Relaxed structures from a DFT study of Ti on Ge's site at the perfect screw dislocation in Ge (Fd-3m)

They can include metastable forms and reference structures, such as a clean host or a free molecule. Learned potentials proposed many of the starting structures, and made any amorphous part.

The defect in the dipole's cell (Ge575Ti, charge -2, net moment 0.1 μB), relaxed in r2SCAN:
576
Lattice="21.2816 -19.7002 2.0054 20.7081 19.7002 -2.014 0 0 16.0607" pbc="T T T"
Ge 30.178 10.252 -1.01
Ge 27.848 9.467 -0.778
Ge 13.867 6.908 -0.663
Ge 13.87 9.369 -0.731
Ge 25.534 6.185 -0.572
Ge 16.187 10.213 -0.584
Ge 23.179 10.284 -0.57
Ge 25.488 13.59 -0.608
Ge 18.56 6.138 -0.49
Ge 20.875 6.982 -0.482
Ge 20.861 9.442 -0.523
Ge 16.18 12.675 -0.548
Ge 23.168 12.746 -0.513
Ge 18.497 13.512 -0.468
Ge 18.594 3.681 -0.343
Ge 18.465 15.972 -0.326
Ge 20.772 16.824 -0.304
Ge 16.454 0.38 -0.033
Ge 40.779 0.406 0.014
Ge 20.696 19.28 -0.044
Ge 14.195 -0.475 0.054
Ge 28.278 -0.295 0.078
Ge 33.473 0.305 0.094
Ge 5.831 0.476 0.1
Ge 25.797 -3.631 0.414
Ge 14.123 -2.938 0.371
Ti 30.739 0.599 0.366
Ge 5.707 2.923 0.381
Ge 36.035 3.625 0.426
Ge 28.121 -2.764 0.578
Ge 33.7 2.782 0.563
Ge 8.042 3.67 0.627
Ge 11.829 -6.293 0.744
Ge 11.843 -3.873 0.661
Ge 8.047 6.15 0.731
Ge 30.462 -6.952 0.865
Ge 31.358 6.958 0.864
Ge 31.358 9.42 0.946
Ge 10.36 9.424 1.002
Ge 9.474 -6.988 1.077
Ge 10.363 6.956 1.083
Ge 32.762 -6.092 1.197
Ge 29.042 3.723 1.192
Ge 29.025 6.179 1.169
Ge 12.692 10.218 1.22
Ge 32.744 -3.581 1.293
Ge 26.681 10.287 1.276
Ge 26.677 12.756 1.345
Ge 7.063 -2.773 1.44
Ge 12.756 2.796 1.403
Ge 15.055 6.105 1.392
Ge 24.367 7.006 1.447
Ge 17.364 9.404 1.439
Ge 24.354 9.467 1.419
Ge 15.004 13.504 1.442
Ge 22.049 6.167 1.533
Ge 17.374 6.944 1.489
Ge 19.681 10.245 1.484
Ge 19.668 12.704 1.531
Ge 21.982 13.547 1.52
Ge 4.75 -3.641 1.572
Ge 35.094 -2.877 1.588
Ge 26.735 2.877 1.562
Ge 15.074 3.644 1.552
Ge 10.756 -0.569 1.678
Ge 19.772 2.859 1.699
Ge 22.08 3.706 1.67
Ge 21.945 16.006 1.671
Ge 34.966 -0.421 1.927
Ge 26.748 0.409 1.88
Ge 17.552 -0.451 2.035
Ge 24.456 -0.397 1.98
Ge 2.275 0.438 1.996
Ge 12.974 0.369 1.969
Ge 19.855 0.404 1.978
Ge 37.297 0.388 2.026
Ge 6.964 -0.343 2.131
Ge 20.025 -16.839 2.284
Ge 22.334 -15.985 2.302
Ge 22.253 -3.695 2.301
Ge 17.604 -2.908 2.273
Ge 24.559 -2.843 2.346
Ge 22.317 -13.526 2.436
Ge 19.961 -6.998 2.438
Ge 22.276 -6.152 2.449
Ge 15.296 -3.754 2.379
Ge 37.25 2.837 2.37
Ge 4.536 3.741 2.393
Ge 17.648 -12.765 2.485
Ge 24.632 -12.682 2.514
Ge 17.648 -10.302 2.529
Ge 24.635 -10.221 2.544
Ge 19.966 -9.459 2.485
Ge 15.304 -6.211 2.522
Ge 15.325 -13.605 2.576
Ge 26.964 -6.916 2.62
Ge 10.627 -2.897 2.606
Ge 12.985 -9.499 2.732
Ge 26.952 -9.376 2.684
Ge 12.99 -7.047 2.739
Ge 29.329 -3.645 2.698
Ge 32.514 3.644 2.679
Ge 29.301 -6.116 2.819
Ge 9.198 3.004 2.76
Ge 32.532 6.109 2.811
Ge 30.129 0.441 2.976
Ge 30.177 10.26 3.007
Ge 9.097 0.595 3.052
Ge 33.968 -7.019 3.207
Ge 8.3 -6.128 3.155
Ge 30.186 2.889 3.179
Ge 11.55 6.112 3.16
Ge 27.864 6.979 3.236
Ge 27.853 9.45 3.246
Ge 8.317 -3.655 3.287
Ge 11.551 3.642 3.314
Ge 13.866 9.4 3.279
Ge 31.628 -2.842 3.378
Ge 25.537 6.182 3.445
Ge 13.874 6.934 3.352
Ge 16.189 10.22 3.428
Ge 23.174 10.276 3.442
Ge 25.482 13.578 3.394
Ge 18.55 6.132 3.522
Ge 20.868 6.976 3.529
Ge 20.856 9.436 3.489
Ge 16.177 12.681 3.459
Ge 23.163 12.737 3.499
Ge 18.494 13.519 3.547
Ge 36.264 -3.734 3.588
Ge 3.541 -2.839 3.641
Ge 16.269 2.82 3.62
Ge 25.564 3.722 3.563
Ge 38.578 -2.903 3.705
Ge 23.254 2.888 3.696
Ge 18.582 3.671 3.667
Ge 18.465 15.979 3.691
Ge 20.771 16.827 3.716
Ge 27.984 -0.348 3.924
Ge 3.372 -0.393 3.993
Ge 21.03 -0.42 4.01
Ge 38.53 -0.446 3.968
Ge 16.316 0.373 3.988
Ge 23.32 0.433 3.966
Ge 40.83 0.404 4.012
Ge 20.694 19.28 4.006
Ge 13.997 -0.492 4.103
Ge 33.953 0.37 4.08
Ge 5.63 0.462 4.08
Ge 23.512 -16.808 4.281
Ge 18.855 -16.021 4.329
Ge 18.772 -3.728 4.299
Ge 21.079 -2.875 4.273
Ge 18.793 -6.187 4.438
Ge 25.751 -3.648 4.422
Ge 14.12 -2.939 4.384
Ge 5.705 2.923 4.397
Ge 36.058 3.648 4.441
Ge 18.833 -13.562 4.468
Ge 25.804 -13.502 4.524
Ge 21.148 -12.718 4.455
Ge 21.142 -10.258 4.494
Ge 23.46 -9.416 4.537
Ge 16.478 -7.029 4.518
Ge 23.455 -6.956 4.483
Ge 28.063 -2.785 4.546
Ge 31.742 -0.547 4.458
Ge 14.155 -12.788 4.632
Ge 16.478 -9.488 4.553
Ge 25.774 -6.112 4.58
Ge 11.787 -3.686 4.637
Ge 33.74 2.802 4.579
Ge 28.128 -12.688 4.694
Ge 14.162 -10.332 4.692
Ge 28.13 -10.231 4.706
Ge 11.782 -6.167 4.745
Ge 7.985 3.855 4.681
Ge 8.001 6.275 4.762
Ge 30.471 -6.991 4.887
Ge 31.351 6.953 4.881
Ge 30.46 -9.45 4.961
Ge 10.366 9.42 5.021
Ge 31.354 9.417 4.958
Ge 9.466 -6.973 5.101
Ge 10.357 6.962 5.093
Ge 32.825 -6.297 5.221
Ge 29.037 6.138 5.217
Ge 32.837 -3.877 5.293
Ge 29.041 3.661 5.288
Ge 12.7 10.19 5.269
Ge 26.667 10.3 5.278
Ge 7.07 -2.812 5.422
Ge 12.767 2.758 5.448
Ge 15.052 6.094 5.405
Ge 24.349 9.464 5.432
Ge 26.662 12.76 5.357
Ge 22.043 6.168 5.544
Ge 17.372 6.939 5.506
Ge 24.36 7.003 5.458
Ge 17.362 9.404 5.453
Ge 19.682 10.244 5.499
Ge 19.668 12.706 5.545
Ge 15.017 13.482 5.471
Ge 21.986 13.551 5.534
Ge 4.752 -3.66 5.575
Ge 35.108 -2.932 5.616
Ge 26.713 2.908 5.593
Ge 15.083 3.625 5.572
Ge 9.063 0.549 5.697
Ge 19.763 2.859 5.709
Ge 22.072 3.709 5.679
Ge 21.95 16.012 5.688
Ge 26.801 0.456 5.902
Ge 17.549 -0.454 5.998
Ge 35.18 -0.471 5.983
Ge 6.844 -0.388 5.999
Ge 24.495 -0.391 6.006
Ge 19.836 0.403 5.962
Ge 37.438 0.377 6.043
Ge 12.862 0.326 6.133
Ge 2.284 0.436 6.068
Ge 20.04 -16.841 6.294
Ge 22.346 -15.994 6.314
Ge 22.249 -3.69 6.32
Ge 17.594 -2.909 6.28
Ge 22.325 -13.534 6.45
Ge 15.289 -3.759 6.398
Ge 24.557 -2.839 6.367
Ge 37.271 2.824 6.373
Ge 4.535 3.739 6.407
Ge 17.656 -12.753 6.5
Ge 24.64 -12.692 6.53
Ge 17.651 -10.294 6.546
Ge 19.968 -9.453 6.502
Ge 19.961 -6.994 6.458
Ge 15.303 -6.217 6.53
Ge 22.276 -6.149 6.465
Ge 15.337 -13.592 6.601
Ge 24.632 -10.234 6.559
Ge 26.95 -6.958 6.626
Ge 9.197 2.875 6.628
Ge 12.977 -9.495 6.717
Ge 26.958 -9.423 6.692
Ge 12.98 -7.035 6.702
Ge 29.268 -3.68 6.671
Ge 32.507 3.632 6.705
Ge 29.275 -6.146 6.819
Ge 10.629 -3.021 6.768
Ge 32.523 6.108 6.825
Ge 31.746 -0.646 7.028
Ge 30.174 10.257 7.019
Ge 10.729 -0.612 7.061
Ge 8.279 -6.125 7.177
Ge 31.623 -3.06 7.227
Ge 11.53 6.103 7.171
Ge 27.839 7.028 7.226
Ge 27.84 9.479 7.244
Ge 33.99 -7.063 7.279
Ge 8.278 -3.657 7.333
Ge 30.184 2.876 7.32
Ge 11.511 3.63 7.298
Ge 13.874 9.357 7.304
Ge 13.869 6.9 7.37
Ge 16.188 10.207 7.449
Ge 25.488 13.588 7.416
Ge 18.56 6.138 7.539
Ge 25.528 6.192 7.46
Ge 20.876 6.98 7.547
Ge 20.86 9.441 7.507
Ge 23.179 10.282 7.458
Ge 16.181 12.669 7.488
Ge 23.167 12.744 7.516
Ge 36.283 -3.76 7.61
Ge 3.556 -2.841 7.649
Ge 16.289 2.829 7.647
Ge 25.543 3.735 7.595
Ge 18.496 13.511 7.568
Ge 38.583 -2.911 7.733
Ge 23.235 2.893 7.71
Ge 18.597 3.68 7.688
Ge 18.462 15.971 7.717
Ge 20.768 16.824 7.735
Ge 33.856 0.312 7.95
Ge 38.536 -0.458 8.031
Ge 3.503 -0.392 8.027
Ge 20.981 -0.419 8.014
Ge 27.824 -0.4 8.017
Ge 16.46 0.381 7.999
Ge 23.277 0.435 7.96
Ge 20.68 19.277 8.016
Ge 14.199 -0.475 8.085
Ge 40.812 0.404 8.052
Ge 5.824 0.475 8.136
Ge 23.509 -16.806 8.308
Ge 18.867 -16.02 8.339
Ge 18.761 -3.723 8.312
Ge 21.066 -2.874 8.288
Ge 30.031 0.559 8.257
Ge 25.743 -3.668 8.435
Ge 14.124 -2.938 8.402
Ge 5.703 2.922 8.414
Ge 36.067 3.624 8.439
Ge 18.838 -13.563 8.478
Ge 25.807 -13.504 8.55
Ge 21.152 -12.72 8.465
Ge 21.143 -10.262 8.507
Ge 23.459 -9.421 8.55
Ge 16.468 -7.029 8.535
Ge 23.45 -6.962 8.498
Ge 18.783 -6.184 8.453
Ge 14.146 -12.774 8.646
Ge 16.473 -9.488 8.569
Ge 25.769 -6.13 8.588
Ge 28.059 -2.827 8.57
Ge 33.753 2.758 8.559
Ge 14.146 -10.305 8.705
Ge 11.843 -3.872 8.69
Ge 8.039 3.665 8.659
Ge 28.122 -12.672 8.762
Ge 28.124 -10.22 8.753
Ge 11.828 -6.291 8.774
Ge 8.044 6.144 8.764
Ge 30.462 -6.988 8.895
Ge 31.354 6.973 8.899
Ge 30.462 -9.451 8.977
Ge 10.358 9.41 9.038
Ge 31.36 9.434 8.974
Ge 9.472 -6.984 9.106
Ge 10.361 6.945 9.117
Ge 32.794 -6.231 9.237
Ge 29 6.278 9.219
Ge 32.807 -3.778 9.301
Ge 28.993 3.857 9.277
Ge 12.696 10.181 9.269
Ge 26.678 10.297 9.302
Ge 12.757 2.796 9.433
Ge 15.055 6.106 9.428
Ge 24.354 9.47 9.45
Ge 26.675 12.763 9.372
Ge 7.06 -2.77 9.468
Ge 17.376 6.942 9.521
Ge 24.365 7.009 9.481
Ge 17.364 9.402 9.473
Ge 19.682 10.243 9.516
Ge 15.003 13.485 9.487
Ge 4.747 -3.642 9.601
Ge 35.108 -2.947 9.622
Ge 26.716 2.918 9.604
Ge 15.075 3.644 9.585
Ge 22.049 6.167 9.566
Ge 19.668 12.702 9.565
Ge 21.982 13.546 9.551
Ge 10.757 -0.567 9.706
Ge 19.773 2.859 9.734
Ge 22.081 3.707 9.709
Ge 21.944 16.004 9.706
Ge 35.011 -0.496 9.958
Ge 24.38 -0.394 10.027
Ge 2.263 0.434 10.043
Ge 12.976 0.369 9.999
Ge 19.859 0.406 10.025
Ge 37.314 0.37 10.046
Ge 26.639 0.454 9.951
Ge 17.555 -0.449 10.073
Ge 6.963 -0.341 10.163
Ge 20.035 -16.84 10.315
Ge 22.339 -15.986 10.334
Ge 22.241 -3.696 10.332
Ge 17.605 -2.907 10.308
Ge 15.297 -3.752 10.412
Ge 24.544 -2.842 10.375
Ge 37.252 2.823 10.396
Ge 4.532 3.739 10.428
Ge 22.318 -13.528 10.467
Ge 17.655 -12.764 10.511
Ge 24.632 -12.687 10.545
Ge 19.966 -9.459 10.514
Ge 19.958 -6.999 10.469
Ge 22.271 -6.154 10.479
Ge 15.335 -13.606 10.601
Ge 17.649 -10.302 10.559
Ge 24.63 -10.228 10.575
Ge 26.947 -6.933 10.645
Ge 15.305 -6.209 10.554
Ge 10.627 -2.895 10.635
Ge 26.946 -9.389 10.713
Ge 29.282 -3.677 10.699
Ge 32.559 3.652 10.68
Ge 12.987 -9.492 10.763
Ge 12.991 -7.042 10.769
Ge 29.282 -6.144 10.833
Ge 30.06 0.613 10.824
Ge 9.198 3.004 10.792
Ge 32.548 6.12 10.829
Ge 30.179 10.275 11.037
Ge 9.098 0.595 11.081
Ge 8.3 -6.123 11.183
Ge 30.212 3.013 11.192
Ge 11.55 6.111 11.196
Ge 33.978 -7.069 11.266
Ge 8.316 -3.651 11.313
Ge 31.626 -3.01 11.277
Ge 11.552 3.64 11.346
Ge 27.849 7.035 11.286
Ge 13.865 9.397 11.331
Ge 27.847 9.491 11.286
Ge 13.874 6.931 11.394
Ge 25.485 13.577 11.427
Ge 25.536 6.195 11.485
Ge 20.858 9.435 11.521
Ge 16.19 10.216 11.465
Ge 23.176 10.277 11.475
Ge 16.177 12.675 11.503
Ge 23.166 12.737 11.529
Ge 36.254 -3.754 11.644
Ge 25.566 3.735 11.62
Ge 18.552 6.131 11.555
Ge 20.869 6.975 11.562
Ge 18.492 13.518 11.582
Ge 38.561 -2.909 11.749
Ge 3.541 -2.841 11.673
Ge 16.27 2.82 11.653
Ge 23.258 2.892 11.739
Ge 18.584 3.671 11.701
Ge 18.457 15.979 11.73
Ge 20.765 16.827 11.75
Ge 27.988 -0.314 11.908
Ge 31.757 -0.66 11.964
Ge 38.45 -0.456 12.049
Ge 3.373 -0.395 12.03
Ge 16.317 0.373 12.023
Ge 23.336 0.44 12.047
Ge 20.678 19.28 12.04
Ge 13.997 -0.49 12.134
Ge 21.041 -0.413 12.065
Ge 33.956 0.364 12.079
Ge 40.773 0.396 12.069
Ge 5.63 0.463 12.114
Ge 23.507 -16.81 12.318
Ge 18.78 -3.724 12.333
Ge 21.088 -2.87 12.314
Ge 18.855 -16.028 12.357
Ge 25.752 -3.632 12.445
Ge 14.121 -2.937 12.416
Ge 5.705 2.924 12.43
Ge 18.833 -13.567 12.496
Ge 21.148 -12.72 12.485
Ge 21.142 -10.258 12.525
Ge 16.483 -7.024 12.549
Ge 23.457 -6.95 12.513
Ge 18.797 -6.183 12.471
Ge 36.06 3.642 12.465
Ge 25.801 -13.505 12.558
Ge 16.484 -9.484 12.583
Ge 23.461 -9.414 12.567
Ge 25.776 -6.103 12.606
Ge 28.067 -2.765 12.556
Ge 33.74 2.808 12.603
Ge 14.168 -12.78 12.655
Ge 28.124 -12.692 12.726
Ge 14.169 -10.325 12.721
Ge 28.124 -10.235 12.738
Ge 11.787 -3.681 12.667
Ge 7.986 3.858 12.713
Ge 11.784 -6.16 12.775
Ge 8.001 6.278 12.793
Ge 30.452 -6.996 12.914
Ge 31.371 6.974 12.904
Ge 30.453 -9.455 12.991
Ge 31.363 9.433 12.981
Ge 9.468 -6.962 13.13
Ge 10.357 6.969 13.125
Ge 10.362 9.43 13.054
Ge 32.8 -6.299 13.248
Ge 29.05 6.187 13.236
Ge 32.797 -3.876 13.308
Ge 29.055 3.727 13.297
Ge 12.688 10.223 13.309
Ge 26.666 10.308 13.325
Ge 15.053 6.091 13.441
Ge 26.662 12.766 13.396
Ge 7.072 -2.812 13.451
Ge 12.767 2.758 13.481
Ge 17.373 6.938 13.538
Ge 24.358 7.008 13.497
Ge 17.364 9.401 13.487
Ge 24.349 9.468 13.466
Ge 19.684 10.243 13.529
Ge 15.006 13.495 13.503
Ge 4.755 -3.662 13.605
Ge 26.75 2.899 13.627
Ge 15.083 3.623 13.605
Ge 22.043 6.169 13.578
Ge 19.672 12.705 13.575
Ge 21.989 13.551 13.564
Ge 35.059 -2.929 13.651
Ge 9.067 0.55 13.725
Ge 19.766 2.86 13.743
Ge 22.074 3.711 13.718
Ge 21.955 16.012 13.714
Ge 17.551 -0.453 14.034
Ge 6.85 -0.387 14.027
Ge 19.838 0.405 14.006
Ge 26.977 0.464 14.034
Ge 34.934 -0.484 14.138
Ge 24.611 -0.359 14.061
Ge 2.274 0.435 14.099
Ge 37.262 0.351 14.122
Ge 12.859 0.326 14.164
Ge 20.022 -16.848 14.335
Ge 22.333 -16 14.348
Ge 17.598 -2.907 14.312
Ge 15.293 -3.755 14.429
Ge 22.278 -3.674 14.354
Ge 24.594 -2.812 14.409
Ge 31.228 -0.591 14.368
Ge 37.231 2.81 14.422
Ge 4.533 3.742 14.438
Ge 22.318 -13.538 14.483
Ge 17.658 -12.753 14.528
Ge 19.973 -9.447 14.532
Ge 19.972 -6.986 14.489
Ge 22.289 -6.136 14.498
Ge 15.341 -13.593 14.626
Ge 24.634 -12.693 14.562
Ge 17.656 -10.291 14.576
Ge 24.629 -10.234 14.591
Ge 15.308 -6.212 14.56
Ge 12.985 -9.485 14.746
Ge 26.953 -9.42 14.723
Ge 12.985 -7.027 14.731
Ge 26.943 -6.954 14.655
Ge 29.232 -3.673 14.699
Ge 9.199 2.876 14.658
Ge 32.537 3.693 14.717
Ge 29.263 -6.14 14.845
Ge 10.63 -3.02 14.8
Ge 32.556 6.15 14.847
Ge 10.728 -0.611 15.094
Ge 8.281 -6.124 15.211
Ge 31.555 -2.929 15.172
Ge 30.256 2.789 15.183
Ge 11.53 6.107 15.201
Ge 33.964 -7.014 15.325
Ge 11.511 3.634 15.328
Ge 27.85 7.012 15.27
Ge 8.279 -3.656 15.364
Ge 36.254 -3.746 15.645
Ge 25.562 3.727 15.626
Ge 3.562 -2.841 15.678
Ge 16.288 2.826 15.677
Ge 23.251 2.891 15.74
Ge 38.563 -2.904 15.764
Ge 3.512 -0.392 16.049
Ge 21.012 -0.415 16.043
Ge 23.322 0.434 15.991
Ge 38.488 -0.45 16.059
Ge 23.506 -16.806 16.34
Ge 18.773 -3.717 16.342
Ge 21.081 -2.869 16.318
Ge 18.838 -16.034 16.375
Ge 18.827 -13.571 16.512
Ge 21.144 -12.723 16.497
Ge 21.145 -10.26 16.538
Ge 23.467 -6.947 16.53
Ge 18.791 -6.176 16.483
Ge 25.808 -13.499 16.581
Ge 16.484 -9.475 16.599
Ge 23.463 -9.411 16.581
Ge 16.477 -7.019 16.565
Ge 25.79 -6.102 16.624
Ge 14.168 -12.748 16.672
Ge 14.161 -10.287 16.733
Ge 28.124 -12.662 16.792
Ge 28.129 -10.206 16.784
Ge 30.465 -9.424 17.008
